Computed values

With HSE06, we obtain for an O vacancy with added NH near the interface of amorphous HfO2 on amorphous InGa3Zn2O8 (distance from interface 1 into the amorphous HfO2: 0.2 Å) (remark: one site in one model; the passivant doesn't stay bonded at the defect) a net spin magnetic moment in charge state +2 of 0.00 μ_B.
With r2SCAN+rVV10, we obtain for SiF2 on Ir(111) with one fcc-hollow O per four surface Ir atoms in a (2×2) arrangement (not dissociated, surface concentration 0.98E14 cm-2) (remark: a bond of the surface opens) a Bader charge on the adsorbate (net, positive for electron loss) of 1.33 e and an adsorption-induced work function change of 0.64 eV.
With r2SCAN+rVV10, we obtain for Zn-doped rocksalt AlN with 12.5% cation substitution and charge-compensating vacancies on 4.17% of the nitrogen sites (fully relaxed, single Al42Zn6N46 SQS) a cell volume divided by the number of cation sites of 16.93 Å^3.
With PBE0-D3(BJ), we obtain for the gas-phase reaction NbF5 + H2 → NbHF4 + HF a magnitude of the imaginary frequency at the transition state of 791 1/cm, a R(H-H) at the transition state, bond breaking of 1.041 Å, a Nb-F distance of the breaking bond at the TS of 2.162 Å, a transition-state F-H bond length (bond being formed) of 1.132 Å and a transition-state Nb-H bond length (bond being formed) of 1.914 Å.
With optB88-vdW//rev-vdW-DF2, we obtain for Al(CH3CH(CH2)CH3)2(ads) on Al3Sc(111) terminated by a mixed Al/Sc layer (remark: the same calculation in rev-vdW-DF2 missed its lab check) a formation energy, ΔE_form, using solid Al, CH4 gas and H2 gas as references of 3.53 eV.
With r2SCAN-D4/SMD//B3LYP-D4, we obtain for H3O⁺-assisted hydrolysis of Si(OSiH3)(OH)2–OSiH3 (a cluster mimicking SiO2) at the Si–O bond in water (plus 3 explicit H2O, etchant conc. 1 M, proceeding associatively on a path other than the lowest found) (remark: this method missed its lab check; probably too high, as the hydronium must stay beside the bond) a ΔG‡(25 °C, largest rise from reactants or any earlier minimum) of 83.7 kJ mol⁻¹.
Calculations on the splitting of adsorbed SiCl into chlorine and silicon adatoms on the IrSi(011) face terminated by its silicon layer (axes chosen so that b < a < c) with RPBE//rev-vdW-DF2 (remark: not checked against measurements) yield a reaction energy with each species adsorbed separately of -0.13 eV.
With r2SCAN, we obtain for a Ga atom (neighbours O at 1.82, 1.89, 1.91 and 1.92 Å; nearest metal Ga at 3.11 Å; 1.91 Å from the defect) at an O vacancy (charge +2; the missing O was bonded to 4 Ga; nearest metals Ga at 1.9 Å, Ga at 2.1 Å, Ga at 2.2 Å, Ga at 2.4 Å and Ga at 3.6 Å) in non-crystalline Ga-Zn oxide of metal composition Ga:Zn = 5:1 (remark: such values missed their lab check; a learned potential made the glass) a C_Q(⁷¹Ga) of -20.8 MHz and an EFG asymmetry parameter η of 0.31.
With HSE06 on r2SCAN+rVV10 geometries, we obtain for As-doped 2H-MoS2 (P63/mmc) with 2.08% of S sites substituted (7.7×10²⁰ cm⁻³) (ordered uncharged dopants in a bulk layered crystal, r2SCAN+rVV10-optimized lattice of the undoped material, spin-orbit effects ignored) (remark: not checked against measurements) an energy of the conduction valley at K relative to the band edge (undoped host) of 0.001 eV and a change on doping in the energy of the conduction valley at K relative to the band edge of 0.025 eV.
Calculations on the reaction SiHCl3(g) + H* → SiHCl2* + HCl(g) (exchange with a surface group; the two bonds swap partners) at a surface Ge atom on Ge(111)-H surface (1.25 nm² surface cell) with ωB97M-V//r2SCAN+rVV10 with a CCSD(T) cluster correction (remark: not checked against measurements) yield an adsorption energy prior to reaction, negative for binding of -0.31 eV, an overall reaction energy, from separated reactants to separated products of 0.37 eV, a reaction energy from separated reactants to adsorbed products, before desorption of 0.16 eV and a product desorption energy of 0.21 eV.
With binary-encounter-Bethe (BEB) theory on Hartree-Fock orbitals with an ωB97M-V threshold, we obtain for gaseous AlCl(OEt) (name: chloro(ethoxo)aluminium) (remark: not checked against measurements) a total cross section for ionization by electron impact at 70 eV of 12.6 Å², a total cross section for ionization by electron impact at 100 eV of 12.2 Å², a total cross section for ionization by electron impact at 200 eV of 9.61 Å², a total cross section for ionization by electron impact at 500 eV of 5.61 Å² and a total cross section for ionization by electron impact at 1000 eV of 3.39 Å².
With r2SCAN on HSE06 geometries, we obtain for a vacant C site in 4H-carborundum (P63mc) (4H polytype, charge -1, spin 1/2, on the quasi-cubic site of C, about Cs symmetry, nucleus: C with 4 Si at 1.86 to 1.89 Å, 3.73 Å from the atom with the most spin, mean of 2 alike) a net spin within the atom's Voronoi cell of 0.010 electrons.